{"formula": "Sr2Pt6GaGe", "sg": "C2/m", "xc": "r2SCAN meta-GGA", "average QTAIM charge of Sr [e]": 1.48, "average QTAIM charge of Pt [e]": -0.69, "average QTAIM charge of Ga [e]": 0.64, "average QTAIM charge of Ge [e]": 0.55}
{"formula": "Ag3Ga(PO4)2", "sg": "C2/m", "xc": "r2SCAN meta-GGA", "average QTAIM charge of Ag [e]": 0.70, "average QTAIM charge of Ga [e]": 2.14, "average QTAIM charge of P [e]": 3.87, "average QTAIM charge of O [e]": -1.50}
{"formula": "Bi₄La₅Sb", "sg": "I4/m", "xc": "r²SCAN+rVV10", "average QTAIM charge of La [e]": 1.57, "average QTAIM charge of Bi [e]": -1.55, "average QTAIM charge of Sb [e]": -1.64}
{"formula": "D022-Ga₃Ti", "xc": "r2SCAN meta-GGA", "average QTAIM charge of Ti [e]": 1.19, "average QTAIM charge of Ga [e]": -0.40}
{"formula": "Zr2CuZn3", "sg": "Pmm2", "xc": "r2SCAN meta-GGA", "average QTAIM charge of Zr [e]": 1.42, "average QTAIM charge of Cu [e]": -0.85, "average QTAIM charge of Zn [e]": -0.66}
{"formula": "Zn₃ZrY₂", "sg": "P3̄m1", "xc": "r2SCAN meta-GGA", "average QTAIM charge of Y [e]": 1.47, "average QTAIM charge of Zr [e]": 0.94, "average QTAIM charge of Zn [e]": -1.29}
{"formula": "C₁₄H₁₁O₄Rb", "sg": "C2/c", "xc": "r²SCAN+rVV10", "average QTAIM charge of Rb [e]": 0.91, "average QTAIM charge of H [e]": 0.12, "average QTAIM charge of C [e]": 0.21, "average QTAIM charge of O [e]": -1.27}
{"formula": "PtPd₃Mn₂", "sg": "Cmmm", "xc": "r2SCAN meta-GGA", "average QTAIM charge of Mn [e]": 0.91, "average QTAIM charge of Pd [e]": -0.39, "average QTAIM charge of Pt [e]": -0.64}
{"formula": "FeKCs₂F₆ double perovskite", "xc": "r²SCAN+U", "average QTAIM charge of Cs [e]": 0.92, "average QTAIM charge of K [e]": 0.89, "average QTAIM charge of Fe [e]": 2.13, "average QTAIM charge of F [e]": -0.81}
{"formula": "SrSbS2F", "sg": "P4/nmm", "xc": "r²SCAN+rVV10", "average QTAIM charge of Sr [e]": 1.63, "average QTAIM charge of Sb [e]": 1.26, "average QTAIM charge of S [e]": -1.02, "average QTAIM charge of F [e]": -0.85}
{"formula": "HfUK₂N₄", "sg": "P2/m", "xc": "r2SCAN meta-GGA", "average QTAIM charge of K [e]": 0.78, "average QTAIM charge of U [e]": 2.49, "average QTAIM charge of Hf [e]": 2.40, "average QTAIM charge of N [e]": -1.61}
{"formula": "CdLaNaCl₆", "sg": "P3̄1c", "xc": "r²SCAN+rVV10", "average QTAIM charge of Na [e]": 0.89, "average QTAIM charge of La [e]": 2.14, "average QTAIM charge of Cd [e]": 1.23, "average QTAIM charge of Cl [e]": -0.71}
{"formula": "Ga₂PdBr₈", "sg": "C2/m", "xc": "r²SCAN+rVV10", "average QTAIM charge of Pd [e]": 0.50, "average QTAIM charge of Ga [e]": 1.39, "average QTAIM charge of Br [e]": -0.41}
{"formula": "GaRh₅Y₅", "sg": "Cmcm", "xc": "r2SCAN meta-GGA", "average QTAIM charge of Y [e]": 1.61, "average QTAIM charge of Rh [e]": -1.61, "average QTAIM charge of Ga [e]": 0.01}
{"formula": "Ir₃Si₄", "sg": "Pnma", "xc": "r2SCAN meta-GGA", "average QTAIM charge of Ir [e]": -1.76, "average QTAIM charge of Si [e]": 1.32}
{"formula": "Sc₅YAs₆", "sg": "C2/m", "xc": "r2SCAN meta-GGA", "average QTAIM charge of Y [e]": 1.79, "average QTAIM charge of Sc [e]": 1.68, "average QTAIM charge of As [e]": -1.70}
{"formula": "WNbB₂", "sg": "Pmc2₁", "xc": "r2SCAN meta-GGA", "average QTAIM charge of Nb [e]": 1.26, "average QTAIM charge of W [e]": 0.63, "average QTAIM charge of B [e]": -0.95}
{"formula": "In₄Ca₂SrBa", "sg": "R3̄m", "xc": "r2SCAN meta-GGA", "average QTAIM charge of Ba [e]": 1.04, "average QTAIM charge of Sr [e]": 1.26, "average QTAIM charge of Ca [e]": 1.33, "average QTAIM charge of In [e]": -1.24}
{"formula": "SnPd₄Mg₂Sb", "sg": "R3̄m", "xc": "r2SCAN meta-GGA", "average QTAIM charge of Mg [e]": 1.62, "average QTAIM charge of Pd [e]": -0.90, "average QTAIM charge of Sn [e]": 0.32, "average QTAIM charge of Sb [e]": 0.02}
{"formula": "NiPdAs4", "sg": "P21/c", "xc": "r2SCAN meta-GGA", "average QTAIM charge of Ni [e]": 0.12, "average QTAIM charge of Pd [e]": -0.13, "average QTAIM charge of As [e]": 0.00}
{"formula": "Au₂Cs₅Po", "sg": "I4/mcm", "xc": "r2SCAN meta-GGA", "average QTAIM charge of Cs [e]": 0.67, "average QTAIM charge of Au [e]": -0.95, "average QTAIM charge of Po [e]": -1.47}
{"formula": "Ru₅WTi₆", "sg": "Immm", "xc": "r2SCAN meta-GGA", "average QTAIM charge of Ti [e]": 1.38, "average QTAIM charge of W [e]": -1.05, "average QTAIM charge of Ru [e]": -1.45}
{"formula": "GaFeMn", "sg": "Pnma", "xc": "r2SCAN meta-GGA", "average QTAIM charge of Mn [e]": 0.40, "average QTAIM charge of Fe [e]": -0.15, "average QTAIM charge of Ga [e]": -0.24}
{"formula": "SnUO", "sg": "P4/nmm", "xc": "r2SCAN meta-GGA", "average QTAIM charge of U [e]": 1.96, "average QTAIM charge of Sn [e]": -0.61, "average QTAIM charge of O [e]": -1.35}
{"formula": "Ag2HgSnSeS3", "sg": "Cm", "xc": "r²SCAN+rVV10", "average QTAIM charge of Ag [e]": 0.41, "average QTAIM charge of Hg [e]": 0.55, "average QTAIM charge of Sn [e]": 1.50, "average QTAIM charge of Se [e]": -0.58, "average QTAIM charge of S [e]": -0.76}
{"formula": "Ag₅AsSe₄Cl₂", "sg": "Amm2", "xc": "r²SCAN+rVV10", "average QTAIM charge of Ag [e]": 0.44, "average QTAIM charge of As [e]": 0.62, "average QTAIM charge of Se [e]": -0.39, "average QTAIM charge of Cl [e]": -0.61}
{"formula": "ScCoRuIn", "sg": "F-43m", "xc": "r2SCAN meta-GGA", "average QTAIM charge of Sc [e]": 1.53, "average QTAIM charge of Co [e]": -0.45, "average QTAIM charge of Ru [e]": -1.22, "average QTAIM charge of In [e]": 0.14}
{"formula": "U2Ni2In", "sg": "P4/mbm", "xc": "r2SCAN meta-GGA", "average QTAIM charge of U [e]": 1.22, "average QTAIM charge of Ni [e]": -1.00, "average QTAIM charge of In [e]": -0.44}
{"formula": "Ba3Te2S", "sg": "P-3m1", "xc": "r²SCAN+rVV10", "average QTAIM charge of Ba [e]": 1.43, "average QTAIM charge of Te [e]": -1.40, "average QTAIM charge of S [e]": -1.48}
{"formula": "Al₃PdIr₂Sc₃", "sg": "P6̄2m", "xc": "r2SCAN meta-GGA", "average QTAIM charge of Sc [e]": 1.61, "average QTAIM charge of Ir [e]": -3.07, "average QTAIM charge of Pd [e]": -3.21, "average QTAIM charge of Al [e]": 1.50}
{"formula": "Cr₂Nb", "sg": "P6₃/mmc", "xc": "r2SCAN meta-GGA", "average QTAIM charge of Nb [e]": 0.78, "average QTAIM charge of Cr [e]": -0.39}
{"formula": "Au₂La₃Ge₄", "sg": "C2/m", "xc": "r2SCAN meta-GGA", "average QTAIM charge of La [e]": 1.59, "average QTAIM charge of Au [e]": -1.11, "average QTAIM charge of Ge [e]": -0.64}